Simulation summary

When In₄BiSb₃ [P4̄3m] (+2.4% uniaxial strain along [001]) is calculated with r2SCAN, the density ρ is 5.906 g/cm³, the average distance from each atom to its closest neighbor is 2.862 angstrom, the shortest Bi nearest-neighbour distance is 2.906 angstrom, the longest Bi bond length in the first coordination shell is 2.906 angstrom and the mean ε_trans is -0.822 %.
We ran r2SCAN on BaYB₂O₆ [R3̄] (remark: doubtful: the average over energy may be far from the value at the Fermi level itself, and can even change the other way) and found that its mean density of states in a window of roughly ±0.2 eV centred on EF is 0.861 states/eV per atom.